First-principles data

HSE06 run on Na2ZnSnS4 [I-42m] finished: mean atomic volume = 25.0 Å³/atom
LDA run on Ga4CuY5(101) [P4/mmm], 13.7 Å thin film finished: work function Φ = 3.77 eV
SevenNet-l3i5+D3(BJ) (machine-learned potential) run on Au2Ba5O8 [I4/mmm] finished: ΔEf = -1.97 eV atom⁻¹
AM05 run on Na2KCsTe2(10-10) [P-3m1], 13.9 Å thin film finished: electron affinity = 2.16 eV
PBEsol run on HgMgS2(010) [Cm], 3.8 Å thin film finished: ⟨dNN⟩ = 2.379 Å, slab thickness between the outermost nuclei = 2.599 Å, separation of the closest pair of atoms = 2.365 Å
AM05 run on Cr2W2CN3 [P-6m2], neutral C interstitial (C_i), 32-atom supercell finished: average DOS within approximately ±0.4 eV of the Fermi level = 0.580 states/eV per atom
PBEsol run on CoRhIrV [P2/m] finished: average DOS within approximately ±0.4 eV of the Fermi level = 0.786 states/eV per atom, G_Hill = 188.1 GPa, E_VRH = 467.8 GPa, isotropic Poisson ratio (VRH) = 0.244, longitudinal wave velocity of the polycrystalline aggregate = 6.422 km/s, shear sound speed (polycrystalline) = 3.739 km/s
LAK run on Al2BAs3(010) [Imm2], 11.4 Å thin film finished: electron affinity = 3.88 eV
HSE06 run on Co2Ga2Ge [P-3m1] finished: average DOS within approximately ±0.2 eV of the Fermi level = 0.436 states/eV per atom
r²SCAN run on AgScO2 [C2/m] finished: onset of the high-absorption region (α ≥ 10/μm) = 3.288 eV, optical reflectance for 589 nm light = 18.01 %, RI at 589 nm = 2.475, optical extinction coefficient at a wavelength of 589 nm = 0.000, RI at 193 nm = 1.613, optical extinction coefficient at a wavelength of 193 nm = 1.068
SOGGA run on Pt2Ca(10-10) [P63/mmc], 13.9 Å thin film (remark: doubtful: it includes the strain energy of another functional's geometry) finished: surface energy = 1.47 J m⁻²
r²SCAN+D3(BJ) run on Sc2Bi3SbTe9 [P1], neutral Te vacancy (site 4 of 9), 30-atom cell, from the pure elements finished: E_form = 1.72 eV
LDA run on WNbS3Se [P3m1] (remark: doubtful: it includes the strain energy of another functional's geometry) finished: ΔEf = -1.01 eV atom⁻¹
PBEsol run on Cu4AgCo2 [R3m] finished: ΔEf = 0.18 eV atom⁻¹
MS0 run on CuCoLa2C [P4/mmm], Cu-site Ag (AgCu), 1 of 6 replaced finished: average DOS within approximately ±0.4 eV of the Fermi level = 0.548 states/eV per atom
r²SCAN run on Au3Pd23CuY9 [Cm] finished: average DOS within approximately ±0.4 eV of the Fermi level = 0.410 states/eV per atom
rVV10 run on CdBr2 [R-3m], isolated sheet, 1 monolayer finished: electron affinity = 4.31 eV
MACE-MPA-0 (machine-learned potential) run on AgAu5 [P-6m2], Ag-site Pt (PtAg), 1 of 4 replaced finished: substitutional energy = 0.17 eV
PBEsol run on Ti2PdCu2Zn2 [R-3m] finished: net magnetization = 0.15 μB/atom
LDA run on CdMgI4 [P2/m] finished: mean atomic volume = 32.9 Å³/atom
PBEsol run on CsRbTe3 [Cmc21] finished: CBM effective mass = 0.57 m0
HSEsol+SOC run on IrMgRbCl6(11-20) [P312], 9.4 Å thin film finished: computed Eg (direct) = 2.317 eV
r²SCAN run on CaBaTe4 [P4/nbm] finished: orientationally averaged effective hole mass (harmonic average) = 0.365 m0
r²SCAN run on CaNa2GeBr6 [R3], Br-site Te (TeBr) (site 1 of 2), 1 of 18 replaced finished: total magnetization of the cell = 1 μ_B, largest on-site spin moment = 0.533 μ_B
PBEsol run on tetragonal MgBa2Si2O7, Si-site Ge (GeSi), 1 of 8 replaced finished: computed widest DOS gap near the Fermi level EF = 4.407 eV, computed HOMO-LUMO energy gap ΔEHL = 4.407 eV [lab value: MgBa2Si2O7 (phase not stated): band gap 7.44 eV (approximate, host of Eu-doped phosphor, photoluminescence excitation)]
TASK run on Ba2TiO4 [P21/c], Cs substituting for Ba (6-fold site), 1 in 8 finished: total magnetization of the cell = 1 μ_B, largest on-site spin moment = 0.451 μ_B
HSE06 run on Pd4Pt5 [I4/mmm] finished: ΔEf = -0.02 eV atom⁻¹
PET-OMAD-S (machine-learned potential) run on Sc2In4Te5S3 [Pm] (remark: doubtful: it includes the strain energy of another functional's geometry) finished: ΔEf = -0.69 eV atom⁻¹
HSE06 run on PtPd3Ge2(001) [C2/c], 5.7 Å thin film finished: work function Φ = 4.69 eV
r²SCAN run on Au12AgZn3 [P4/mmm], neutral Ag interstitial, 32-atom cell, from the pure elements finished: E_form = 2.14 eV
HSE06 run on Al4Pd2LaSi [P4/nmm], Pd-site Cu (CuPd) (5-fold site), 1 of 8 replaced finished: average DOS within approximately ±0.4 eV of the Fermi level = 0.283 states/eV per atom
PBEsol run on In2FeSe4(101) [I-42m], 15.4 Å thin film finished: net magnetization = 0.57 μB/atom